DFT results

otherwise clean Si₀.₅Ge₀.₅(001)-2×1 with its in-plane lattice constant fixed to that of Si (strain −2.0%), reaction Ga(CH3)2* → GaCH3* + CH3* (decomposition of an adsorbed fragment; the group's CH3 moves to a surface Si atom that is three or more bonds from its site, and its Ga atom bonds to a surface Ge atom that is two bonds from its site) at the two atoms of one dimer (Si-Ga(CH3)2 and Si-CH3), lateral cell area of 2.36 nm² | r2SCAN+rVV10 (remark: one random arrangement of the alloy; the reference surface isn't in its lowest form; the reference surface relaxed to a lower form) | R(C-Si) in the transition-state geometry, new bond: 2.36 Å | R(Ga-Ge) in the transition-state geometry, new bond: 4.00 Å | transition-state interatomic distance of the Ga–C bond broken in the reaction: 2.15 Å | lower bound on the magnitude of the imaginary frequency at the transition state: 271 cm^-1